Computed values

interstitial Hf in amorphous Si₃N₄, charge +4, Fermi level at mid-gap, mean over cells' lowest sites by DD-PBE0 on r2SCAN geometries (remark: not checked against measurements; a learned potential made the glass; the guest binds to a flaw of the glass in some cells) => formation energy with μ_Hf set to the energy of an isolated Hf atom -4.35 eV